First-principles data

Task: estimate the HSE06 on r2SCAN geometries result for a Zn atom (bonded to 4 O; to 5 O without the defect; 3.33 Å from the defect) at interstitial H (charge +1; as a hydroxyl; nearest metals Ga at 2.3 Å, Ga at 2.7 Å, In at 2.8 Å, Zn at 2.9 Å and In at 3.0 Å) in amorphous InGaZnO4 (cooled at 3 K/ps) (remark: such values missed their lab check; a learned potential made the glass; includes a lasting rearrangement of the glass).
Answer: quadrupole coupling C_Q of ⁶⁷Zn 24.2 MHz

Task: estimate the HSE06 ΔSCF on r2SCAN+rVV10 geometries result for a surface Hf atom (bonded to 6 O, and to O of the adsorbate; 1.4 Å below the adsorbate-free surface's top heavy atom) beside intact adsorbed MoO2Cl2 on pristine (-111) facet of m-HfO2 (surface coverage 0.76 nm⁻²) (remark: its lab check passed, but had no case like this; its calibration, in a metal, may not carry over; less sure for a transition metal in a compound).
Answer: core-level Hf 4f7/2 binding energy (from the vacuum level of the adsorbate-free surface, calibrated to one measured line) 21.49 eV

Task: estimate the r2SCAN-D4//ωB97X-D3(BJ) result for the gas-phase dissociative ionization e⁻ + Me2SO2 → CH3SO2⁺ + CH3 + 2 e⁻ (parent molecule: dimethyl sulfone) (remark: not checked against measurements).
Answer: thermochemical threshold energy at 0 K 11.51 eV

Q: What does HSE06 give for Ge on Si's site next to interstitial H in diamond cubic Si (Fd-3m) (net spin 1 μB at charge 0 and 0 μB at charge -1, in a metastable form at charge 0) (remark: one charge is never the lowest (negative U); such energies were too low in their lab check)?
A: The vertical emission energy if radiative (electron capture at charge 0) is 0.57 eV, the vertical photoionization energy (electron release from charge -1) is 0.84 eV, the vertical emission energy if radiative (hole capture at charge -1) is 0.30 eV and the vertical photoionization energy (hole release from charge 0) is 0.57 eV.

Task: estimate the ωB97M-V//ωB97X-D3(BJ) result for gaseous RhCl(CO) (name: carbonylchlororhodium) (remark: a ground state's spin is unsure).
Answer: Cl 3p share of the orbital emptied by vertical ionization 66 %, Rh 4d share of the orbital emptied by vertical ionization 27 % and root-mean-square radius of the orbital emptied by vertical ionization 1.8 Å

Task: estimate the CCSD(T)//ωB97X-D3(BJ) result for the process NiHCl(g) + e⁻ → NiCl(g) + H⁺(g) + 2e⁻ (remark: not checked against measurements).
Answer: thermochemical threshold energy at 0 K 16.07 eV

Task: estimate the RPBE result for a single Ru adatom on one layer of pseudomorphic Co on Cu(100) (remark: the same calculation in r2SCAN+rVV10 missed its lab check on metal adatoms; the adatom is metastable, as it's lower once it enters or rearranges the surface; the added element's arrangement is assumed).
Answer: adsorption energy from the free atom (negative if bound) -5.092 eV

Q: What does r2SCAN + a Boltzmann size-effect model give for B33 ZrAl ((100) single crystal, in-plane transport perpendicular to [001], fully diffuse surface scattering (p = 0)) (remark: not checked against measurements; its bulk resistivity comes from a calculation that missed its lab check)?
A: The square-wire resistivity at 295 K (5 nm wide) is 100 μΩ cm, the square-wire resistivity at 295 K (10 nm wide) is 73.7 μΩ cm and the square-wire resistivity at 295 K (20 nm wide) is 61.0 μΩ cm.

Task: estimate the RPBE ΔSCF on r2SCAN+rVV10 geometries result for an I atom (in I2Ti; bonded to Ti, and to Ir of the surface; one of 2 alike) of reacted TiI4 (split into I2Ti (on Ir) and 2 × I (on Ir)) on bare (111)-oriented iridium surface (surface coverage 0.98 nm⁻²) (remark: not checked against measurements; other products may be lower).
Answer: core-level I 3d5/2 binding-energy shift (relative to I bonded to Ti in gaseous titanium tetraiodide, after adding the adsorbate-free surface's work function) -1.17 eV

Q: What does HSE06 give for substitutional Ru in Ge (ground-state structure at each charge state q)?
A: The change in formation energy at a hydrostatic volume change of -1.5% (charge -1, Fermi level at the valence band top) is -22 meV and the change in formation energy at -2% biaxial strain in the (001) plane in the most favourable orientation (charge -1, Fermi level at the valence band top) is -237 meV.

Task: estimate the r2SCAN+rVV10 result for the band of the N-C stretch of CH2 bonded to C and N (mixed with the rock of CH3 bonded to C; the lower in wavenumber of 2 such; one mode per cell) at the reacting site after the step O-H* + Hf(NEtMe)4 → O-Hf(NEtMe)3* + HNEtMe on α-cristobalite SiO2(101) with 4.9 single silanols per nm² (1.6 nm² cell) (remark: the product may have lower forms).
Answer: mean length of the stretching bonds 1.479 Å, Cartesian force constant between the bond's two atoms (along the bond) 16.2 eV/Å² and share of the named motion in the band 25 %

Task: estimate the r2SCAN+rVV10 result for an Al atom (bonded to H and 2 C, and to O of the surface) of intact adsorbed AlHMe2 on non-crystalline Al2O3 carrying 7.2 OH per nm² of surface (surface coverage 0.90 nm⁻²) (remark: one small patch, and a learned potential made the glass; the surface is metastable, as it has a lower form; a bond of the surface opens).
Answer: bond length Al-H 1.64 Å, shortest bond length Al-C 1.97 Å, longest bond length Al-C 1.98 Å, bond length Al-O (to the surface) 1.88 Å and height above the adsorbate-free surface's top heavy atom 0.0 Å

Q: What does PBE0-D3(BJ)/SMD//B3LYP-D4 give for water-induced Si–Si bond scission in the Si(OH)3-SiH2OH cluster model of silicon in aqueous solution (pure water, 3 explicit water molecules added, via the associative pathway) (remark: this method missed its lab check)?
A: The Gibbs energy of the product complex relative to the separated reactants (25 °C) is -104.1 kJ/mol.

Task: estimate the ωB97M-V//ωB97X-D3(BJ) result for the gas-phase dissociative electron attachment e⁻ + IrH(PF3)2 → IrH(PF3)⁻ + PF3 (remark: not checked against measurements; includes a large, rough spin-orbit shift).
Answer: thermochemical threshold energy at 0 K -0.37 eV

Task: estimate the transition-state theory with Eckart tunneling on r2SCAN-D4//ωB97X-D3(BJ) result for the gas-phase ligand exchange Ru(CH3)Cp(CO)2 + AlH3 → RuHCp(CO)2 + AlH2(CH3) (remark: not checked against measurements).
Answer: log10 of the rate constant in cm³ molecule⁻¹ s⁻¹ (100 °C, high-pressure limit) -24.3, log10 of the rate constant in cm³ molecule⁻¹ s⁻¹ (200 °C, high-pressure limit) -22.0, log10 of the rate constant in cm³ molecule⁻¹ s⁻¹ (300 °C, high-pressure limit) -20.5 and log10 of the rate constant in cm³ molecule⁻¹ s⁻¹ (400 °C, high-pressure limit) -19.4

Q: What does PBE0-D3(BJ)//ωB97X-D3(BJ) give for the gas-phase dissociative ionization e⁻ + Ti(OtBu)3 → Ti(OtBu)2⁺ + OtBu + 2 e⁻ (remark: not checked against measurements)?
A: The thermochemical threshold energy at 0 K is 10.67 eV.